Task: estimate the rev-vdW-DF2 result for the band of the antisymmetric C-H stretch of CH3 bonded to N (the lower in wavenumber of 2 such; 7 modes per cell) at the reacting site after the step Mg-O-H* + Hf(NMe2)4 → Mg-O-Hf(NMe2)3* + HNMe2 (earlier: MgCp2 binds at O-H and loses Cp as CpH, then H2O replaces the grafted group's Cp with OH, releasing CpH) on hydroxylated α-cristobalite SiO₂(101) (single silanols, 4.9 OH/nm²) (1.6 nm² cell) (remark: such values missed their lab check in r2SCAN+rVV10; the product may have lower forms).
Answer: intensity-weighted harmonic frequency ΣI_iω_i/ΣI_i 2901 cm⁻¹

Q: What does r2SCAN+rVV10 give for the band of the bend of OH bonded to two Hf (the highest in wavenumber of 4 such; one mode per cell) at the reacting site after the step O-H* + SiH3(NSi2H6) → O-SiH3* + disilazane on hydroxylated monoclinic HfO₂(1̄11) slab carrying 2.3 bridging and 2.3 terminal OH groups per square nanometer (1.3 nm² cell) (remark: such values missed their lab check in r2SCAN+rVV10; the product may have lower forms)?
A: The vibrational frequency in the harmonic approximation is 1044 cm⁻¹ and the harmonic vibrational frequency upon H-to-D isotopic substitution is 761 cm⁻¹.

Task: estimate the r2SCAN+rVV10 result for the band of the bend of SiH bonded to three Si (4 modes per cell) at the reacting site after the step B2H6(g) → BH3* + BH3(g) (at two neighbouring top atoms (bare Si and bare Si)) on Si(111) slab with H atoms on the remaining surface sites (1.2 nm² cell) (remark: the product may have lower forms).
Answer: intensity-weighted harmonic frequency ΣI_iω_i/ΣI_i 620 cm⁻¹ and harmonic vibrational frequency upon H-to-D isotopic substitution 462 cm⁻¹

Task: estimate the rev-vdW-DF2 result for the band of the rock of CH3 bonded to C (mixed with the rock of CH3 bonded to N; the higher in wavenumber of 2 such; 2 modes per cell) at the reacting site before the step N-Hf(NH2)(NEtMe)2* + NH3 → N-Hf(NH2)2(NEtMe)* + HNEtMe (earlier: Hf(NEtMe)4 binds at N-H and loses NEtMe as HNEtMe, then NH3 replaces the grafted group's NEtMe with NH2, releasing HNEtMe) on β-Si₃N₄(0001) covered with NH₂ (6.0 nm⁻²) and NH (6.0 nm⁻²) (1.5 nm² cell) (remark: such values missed their lab check in r2SCAN+rVV10).
Answer: intensity-weighted harmonic frequency ΣI_iω_i/ΣI_i 1060 cm⁻¹